First-principles data

crystal & space group & case & method & remark & result & experimental value \\
\hline
KRbSn$_{2}$O$_{3}$ & R$\bar{3}$m, #166 & - & MACE-MPA-0 (machine-learned potential) & - & shear modulus (Hill average) 14.93 GPa; Young's modulus (Hill average) 36.68 GPa; elastic constant C11 73.13 GPa; elastic constant C12 17.89 GPa; elastic constant C13 2.59 GPa; elastic constant C33 32.12 GPa & - \\
U$_{3}$Si & I4/mmm, #139 & - & MACE-MPA-0 (machine-learned potential) & - & shear modulus (Hill average) 49.43 GPa; Young's modulus (Hill average) 133.8 GPa; energy relative to the Pm-3m structure -17.31 meV/atom; Poisson's ratio (Hill average) 0.353; longitudinal speed of sound in a polycrystal 3.657 km/s; transverse speed of sound in a polycrystal 1.742 km/s & U3Si (I4/mcm): Young's modulus = 189.27 GPa (293 K) \\
Sb & Pm-3m & - & PET-OMAD-S (machine-learned potential) & - & shear modulus (Hill average) 30.76 GPa; Young's modulus (Hill average) 79.13 GPa; elastic constant C11 144.6 GPa; elastic constant C12 20.27 GPa; elastic constant C44 18.40 GPa; Poisson's ratio (Hill average) 0.286 & Sb (R-3m): shear modulus = 20.6 GPa, Young's modulus = 77.911 GPa (polycrystal); Sb (α-As type, R-3m): Poisson's ratio = 0.25 \\
PdAg$_{2}$Zn$_{2}$ & R$\bar{3}$m, #166 & - & PET-OMat-S (machine-learned potential) & - & shear modulus (Hill average) 27.90 GPa; Young's modulus (Hill average) 76.66 GPa; elastic constant C11 167.1 GPa; elastic constant C12 90.67 GPa; elastic constant C13 73.16 GPa; elastic constant C33 121.9 GPa & - \\
VCr$_{2}$B$_{4}$ & Immm, #71 & - & MACE-MPA-0 (machine-learned potential) & - & shear modulus (Hill average) 221.9 GPa; Young's modulus (Hill average) 539.4 GPa; Poisson's ratio (Hill average) 0.215; longitudinal speed of sound in a polycrystal 10.29 km/s; transverse speed of sound in a polycrystal 6.195 km/s; elastic Debye temperature 1014 K & - \\
HfMn$_{2}$P$_{2}$ & I4/mmm, #139 & - & SevenNet-l3i5 (machine-learned potential) & doubtful: it relaxed to a cell whose proportions differ from the given one's by over 8% & shear modulus (Hill average) 45.30 GPa; Young's modulus (Hill average) 127.2 GPa; elastic constant C11 282.2 GPa; elastic constant C12 213.4 GPa; elastic constant C13 174.8 GPa; elastic constant C33 308.5 GPa & - \\
InGaB2As4 & Cm & - & PBEsol & - & shear modulus (Hill average) 56.80 GPa; Young's modulus (Hill average) 140.7 GPa; median energy of the optical transitions 3.474 eV; Poisson's ratio (Hill average) 0.238; Vickers hardness (empirical estimate) 8.577 GPa; longitudinal speed of sound in a polycrystal 5.435 km/s & - \\
ZnGa$_{3}$AsTe$_{4}$ & P1, #1 & - & PET-OMAD-S (machine-learned potential) & - & shear modulus (Hill average) 23.70 GPa; Young's modulus (Hill average) 58.58 GPa; Poisson's ratio (Hill average) 0.236; longitudinal speed of sound in a polycrystal 3.475 km/s; transverse speed of sound in a polycrystal 2.043 km/s; elastic Debye temperature 222.2 K & - \\
Ba2LuInAu2Te6 & C2/m & - & PET-OMat-S (machine-learned potential) & - & shear modulus (Hill average) 14.29 GPa; Young's modulus (Hill average) 36.65 GPa; Poisson's ratio (Hill average) 0.282; longitudinal speed of sound in a polycrystal 2.524 km/s; transverse speed of sound in a polycrystal 1.391 km/s; elastic Debye temperature 144.9 K & - \\
Co$_{2}$NiCu & P4mm, #99 & - & PET-OMat-S (machine-learned potential) & - & shear modulus (Hill average) 80.71 GPa; Young's modulus (Hill average) 209.9 GPa; elastic constant C11 308.8 GPa; elastic constant C12 76.48 GPa; elastic constant C13 145.1 GPa; elastic constant C33 228.9 GPa & - \\
SrCaAu2Sn2 & P-3m1 & - & PET-OMat-S (machine-learned potential) & - & shear modulus (Hill average) 27.61 GPa; Young's modulus (Hill average) 69.60 GPa; elastic constant C11 114.7 GPa; elastic constant C12 43.02 GPa; elastic constant C13 23.13 GPa; elastic constant C33 59.06 GPa & - \\
TlYbS2 & P63/mmc & on the lattice of CsYbS2 & MACE-MPA-0 (machine-learned potential) & - & shear modulus (Hill average) 7.16 GPa; Young's modulus (Hill average) 18.28 GPa; elastic constant C11 23.77 GPa; elastic constant C12 10.15 GPa; elastic constant C13 7.10 GPa; elastic constant C33 26.62 GPa & - \\
FeSbO$_{4}$ & I4$_{1}$md, #109 & - & PET-OMat-S (machine-learned potential) & - & shear modulus (Hill average) 67.84 GPa; Young's modulus (Hill average) 180.3 GPa; elastic constant C11 361.9 GPa; elastic constant C12 6.30 GPa; elastic constant C13 124.9 GPa; elastic constant C33 369.8 GPa & - \\
CoPdSi2 & P21 & - & MACE-MPA-0 (machine-learned potential) & - & shear modulus (Hill average) 55.41 GPa; Young's modulus (Hill average) 152.0 GPa; Poisson's ratio (Hill average) 0.371; longitudinal speed of sound in a polycrystal 6.029 km/s; transverse speed of sound in a polycrystal 2.728 km/s; elastic Debye temperature 396.2 K & - \\
Ba$_{2}$Y$_{2}$O$_{5}$ & P2$_{1}$/c, #14 & - & SevenNet-l3i5 (machine-learned potential) & - & shear modulus (Hill average) 8.71 GPa; Young's modulus (Hill average) 24.48 GPa; Poisson's ratio (Hill average) 0.406; longitudinal speed of sound in a polycrystal 3.788 km/s; transverse speed of sound in a polycrystal 1.511 km/s; elastic Debye temperature 172.6 K & - \\
Cd2NiC10N4O8H14Cl4 & P-1 & - & PBEsol & - & shear modulus (Hill average) 8.92 GPa; Young's modulus (Hill average) 23.39 GPa; largest spin moment on one atom 1.569 μB; Poisson's ratio (Hill average) 0.311; longitudinal speed of sound in a polycrystal 3.693 km/s; transverse speed of sound in a polycrystal 1.932 km/s & - \\
Ta$_{4}$Mn & I4/m, #87 & - & PET-OMat-S (machine-learned potential) & - & shear modulus (Hill average) 57.77 GPa; Young's modulus (Hill average) 158.0 GPa; elastic constant C11 263.7 GPa; elastic constant C12 156.7 GPa; elastic constant C13 163.2 GPa; elastic constant C33 294.0 GPa & - \\
V$_{2}$WCr$_{2}$ & R$\bar{3}$m, #166 & - & MACE-MPA-0 (machine-learned potential) & - & shear modulus (Hill average) 87.23 GPa; Young's modulus (Hill average) 236.7 GPa; elastic constant C11 390.9 GPa; elastic constant C12 218.5 GPa; elastic constant C13 222.7 GPa; elastic constant C33 370.2 GPa & - \\
SrGeH$_{6}$ & R$\bar{3}$m, #166 & - & PBEsol & - & shear modulus (Hill average) 22.48 GPa; Young's modulus (Hill average) 57.56 GPa; elastic constant C11 82.06 GPa; elastic constant C12 21.98 GPa; elastic constant C13 10.78 GPa & - \\
Ba$_{2}$CaSe$_{2}$F$_{2}$ & P$\bar{4}$m2, #115 & - & r2SCAN & - & shear modulus (Hill average) 19.46 GPa; Young's modulus (Hill average) 50.96 GPa; elastic constant C11 83.14 GPa; elastic constant C12 18.02 GPa; elastic constant C13 32.80 GPa & - \\
CuFeBr$_{2}$I$_{2}$ & P1, #1 & - & MACE-MPA-0 (machine-learned potential) & - & shear modulus (Hill average) 4.44 GPa; Young's modulus (Hill average) 10.66 GPa; Poisson's ratio (Hill average) 0.200; longitudinal speed of sound in a polycrystal 1.725 km/s; transverse speed of sound in a polycrystal 1.056 km/s; elastic Debye temperature 104.1 K & - \\
Zr$_{3}$CuP & Cmcm, #63 & - & PET-MAD-S 1.6 (machine-learned potential) & - & shear modulus (Hill average) 45.39 GPa; Young's modulus (Hill average) 121.0 GPa; Poisson's ratio (Hill average) 0.333; longitudinal speed of sound in a polycrystal 5.407 km/s; transverse speed of sound in a polycrystal 2.704 km/s; elastic Debye temperature 334.4 K & - \\
NbAu & P4/mmm, #123 & - & PET-OMat-S (machine-learned potential) & - & shear modulus (Hill average) 69.76 GPa; Young's modulus (Hill average) 184.7 GPa; elastic constant C11 243.5 GPa; elastic constant C12 132.3 GPa; elastic constant C13 139.2 GPa; elastic constant C33 263.7 GPa & - \\
Lu$_{2}$RuIr & Fm$\bar{3}$m, #225 & at the lattice parameters of Sc$_{2}$RuIr & MACE-MPA-0 (machine-learned potential) & - & shear modulus (Hill average) 95.75 GPa; Young's modulus (Hill average) 251.6 GPa; elastic constant C11 373.8 GPa; elastic constant C12 151.2 GPa; elastic constant C44 86.59 GPa; Poisson's ratio (Hill average) 0.314 & - \\
YBrClI & P$\bar{1}$, #2 & - & PBEsol & - & shear modulus (Hill average) 7.99 GPa; Young's modulus (Hill average) 19.93 GPa; Poisson's ratio (Hill average) 0.247; longitudinal speed of sound in a polycrystal 2.292 km/s; transverse speed of sound in a polycrystal 1.328 km/s & - \\
Sc$_{4}$TiMnPt$_{6}$ & P$\bar{3}$m1, #164 & - & PET-OMat-S (machine-learned potential) & - & shear modulus (Hill average) 71.12 GPa; Young's modulus (Hill average) 182.5 GPa; elastic constant C11 267.3 GPa; elastic constant C12 71.90 GPa; elastic constant C13 75.78 GPa; elastic constant C33 278.6 GPa & - \\
CoCu6 & C2/m & - & EAM (force field) & - & shear modulus (Hill average) 51.43 GPa; Young's modulus (Hill average) 136.7 GPa; Poisson's ratio (Hill average) 0.329; longitudinal speed of sound in a polycrystal 4.760 km/s; transverse speed of sound in a polycrystal 2.404 km/s; elastic Debye temperature 353.1 K & - \\
Sc$_{4}$CoAu$_{2}$Ga & R$\bar{3}$m, #166 & - & PET-OMat-S (machine-learned potential) & - & shear modulus (Hill average) 30.89 GPa; Young's modulus (Hill average) 83.72 GPa; elastic constant C11 146.8 GPa; elastic constant C12 81.06 GPa; elastic constant C13 63.90 GPa; elastic constant C33 156.3 GPa & - \\
CrMn$_{2}$Co & Fm$\bar{3}$m, #225 & - & MEAM (force field) & - & shear modulus (Hill average) 55.54 GPa; Young's modulus (Hill average) 149.9 GPa; elastic constant C11 199.7 GPa; elastic constant C12 149.5 GPa; elastic constant C44 93.72 GPa; Poisson's ratio (Hill average) 0.350 & - \\
LuYAl6 & P4/mmm, #123 & - & PET-OMAD-S (machine-learned potential) & - & shear modulus (Hill average) 56.55 GPa; Young's modulus (Hill average) 133.9 GPa; elastic constant C11 136.9 GPa; elastic constant C12 35.41 GPa; elastic constant C13 38.61 GPa; elastic constant C33 135.6 GPa & - \\
RhNiPd$_{4}$ & Amm2, #38 & - & PET-OMat-S (machine-learned potential) & - & shear modulus (Hill average) 45.21 GPa; Young's modulus (Hill average) 124.7 GPa; Poisson's ratio (Hill average) 0.379; longitudinal speed of sound in a polycrystal 4.545 km/s; transverse speed of sound in a polycrystal 2.009 km/s; elastic Debye temperature 276.8 K & - \\
WTa$_{5}$Ti$_{2}$ & P$\bar{4}$m2, #115 & - & EAM (force field) & - & shear modulus (Hill average) 60.37 GPa; Young's modulus (Hill average) 161.5 GPa; elastic constant C11 318.1 GPa; elastic constant C12 99.70 GPa; elastic constant C13 93.06 GPa; elastic constant C33 285.3 GPa & - \\